[r²SCAN] Ge₃LaPt (I4mm): average interband ε₂ between 800 and 2500 nm = 24
[r2SCAN+U shifted to the HSE06 gap] CaMo₂O₄ (Cm): n_∞ = 2.23, high-frequency dielectric constant = 4.99, 589 nm refractive index = 2.33, Δn (long-wavelength limit) = 0.020, optical birefringence at 589 nm = 0.036, direct absorption edge (α = 1 μm⁻¹) = 2.62 eV
[r2SCAN+rVV10] As₄BrKO₆ (P6/mmm): DOS effective mass m_d* of the conduction band = 2.5 m_e, electron effective density of states (Nc) at 300 K = 9.7e+19 cm⁻³, energy difference between the first and second conduction bands = 0.00 eV, effective mass (holes) = 1.1 m_e, m_h* (DOS) = 2.7 m_e, 300 K effective density of valence-band states N_V = 1.1e+20 cm⁻³
[r²SCAN] AuY₂Zn₂ (C2/m): mean net atomic charge of Y from Bader analysis = 1.62 e, mean net atomic charge of Au from Bader analysis = -1.64 e, mean net atomic charge of Zn from Bader analysis = -0.80 e
[r²SCAN] AgGd₅S₈ (I-4): occupied S 3p band centre relative to the VBM = -2.54 eV
[r²SCAN] Ca₂N₃Nb (C2/c): elastic stiffness constant C11 = 263 GPa, elastic stiffness constant C12 = 71.8 GPa, elastic stiffness constant C13 = 59.0 GPa, elastic stiffness constant C22 = 166 GPa, elastic stiffness constant C23 = 116 GPa, elastic stiffness constant C33 = 198 GPa
[r2SCAN+U shifted to the HSE06 gap] BaCo2(AsO4)2 (R-3): n_∞ = 1.85, high-frequency dielectric constant = 3.42, 589 nm refractive index = 1.88, Δn (long-wavelength limit) = 0.022, optical birefringence at 589 nm = 0.024, Abbe number (ν_d) = 39
[r²SCAN] La2ScTaO7 (Imma): elastic stiffness constant C44 = 96.6 GPa, elastic stiffness constant C55 = 90.6 GPa, elastic stiffness constant C66 = 83.7 GPa